When Y2Ni2Sb (P4/mbm) is calculated with DFT (r2SCAN), the EFG V$_{zz}$ (Sb) is -18.0 ×10²¹ V/m², the Sb quadrupolar asymmetry parameter η$_Q$ is 0.00, the magnitude of the Sb quadrupole coupling constant is 236 MHz and the highest Sb NQR frequency is 70.9 MHz. We ran DFT (r2SCAN) on GaOSbSc$_4$ (Cmcm, No. 63) and found that its EFG V$_{zz}$ (Ga) is -2.60 ×10²¹ V/m², its Ga quadrupolar asymmetry parameter η$_Q$ is 0.10, its magnitude of the Ga quadrupole coupling constant is 10.7 MHz, its highest Ga NQR frequency is 5.38 MHz, its EFG V$_{zz}$ (Sb) is -3.40 ×10²¹ V/m² and its Sb quadrupolar asymmetry parameter η$_Q$ is 0.12.